{"formula": "ordered InSbS₁.₅Se₁.₅", "sg": "R3m", "case": "(0001) biaxial strain, ε = +1%", "xc": "r2SCAN+D3(BJ)", "strain along the (0001) plane normal [%]": -1.025}
{"formula": "RhPtNiAl₃", "sg": "P3m1", "case": "(0001) biaxial strain, ε = -1.5%", "xc": "r2SCAN", "strain along the (0001) plane normal [%]": 1.174}